| crystal | case | method | remark | forward activation barrier starting from the adsorbed reactant [eV] | ETS relative to the separated reactants [eV] | overall energy barrier (largest energy rise from any state to any later state) [eV] |
|---|---|---|---|---|---|---|
| a-SiO2, 1.4 free OH per square nanometre | ligand transfer O* + TaF5 → O-TaF4* + F*, which hands F to a top Si atom (originally bonded to 4 O), 1.45 nm² supercell | RPBE//r2SCAN+rVV10 | not checked against measurements; a higher saddle may lie on the way; a lower path may exist; one patch of a glass that a learned potential made; the barrier may be largely the molecule's release from another site; the site is in a strained three-membered ring; the surface is metastable, as it has a lower form | 1.28 | 1.09 | 1.28 |